Crystal	Space group	Functional	Volumetric mass density [g/cm^3]	E_hull (compound itself excluded from the hull) [meV per atom]	observed
schafarzikite-type MnO4Sb2	-	r2SCAN+U	5.22	-34	density 5.31 g/cm³ (Pb3O4 type, X-ray density)
ordered Zr0.9375Ti0.0625O2	P1	r2SCAN0	6.07	25	-